{"compound": "orthorhombic TiNb2Mo3", "space_group": "Cmmm, no. 65", "method": "AM05", "D(E) averaged from about 0.2 eV below to about 0.2 eV above EF [states/eV per atom]": 1.070}
{"compound": "Ca2TaPt4Si3", "space_group": "P-4m2", "method": "vdW-DF3-opt2", "cell volume per atom [Å³ per atom]": 18.0}
{"compound": "monoclinic Ru2Cu4Al5In3", "space_group": "C2, no. 5", "method": "PBEsol", "D(E) averaged from about 0.4 eV below to about 0.4 eV above EF [states/eV per atom]": 0.360}
{"compound": "cubic NaBaTiBiO6", "space_group": "F-43m, no. 216", "system": "+1% biaxial strain in (001), no Poisson relaxation", "method": "HSE06", "mean distance to the closest neighbouring atom [Å]": 2.158, "smallest first-neighbour distance of barium [Å]": 2.866, "maximum first-shell bond length around barium [Å]": 2.880}
{"compound": "K3Ba6SbAs2O3", "space_group": "C2/m", "method": "HSE06", "calculated Eg^dir [eV]": 0.990, "hole effective mass (harmonic mean over directions) [mₑ]": 0.210}
{"compound": "monoclinic RuCo2Ni", "space_group": "Cm, no. 8", "system": "shear strain of +0.75% between the [100] and [010] directions", "method": "rSCAN", "D(E) averaged from about 0.2 eV below to about 0.2 eV above EF [states/eV per atom]": 1.045, "average vF [10⁵ m/s]": 2.814, "near-EF spin polarization [%]": -35.14, "maximum spin magnetic moment on a single atom [μB]": 1.918}
{"compound": "trigonal LaSiTe3", "space_group": "P-31m, no. 162", "method": "RS-DDH", "calculated E_gap [eV]": 1.61}
{"compound": "rhombohedral cesium metaniobate", "space_group": "R3m, no. 160", "method": "HSE06", "crystal density [g/cm³]": 5.887, "mean distance to the closest neighbouring atom [Å]": 2.052, "length of lattice vector a [Å]": 6.002, "unit-cell edge length c [Å]": 7.426, "⟨dNN⟩ (Cs site, 12-fold coordination) [Å]": 3.019}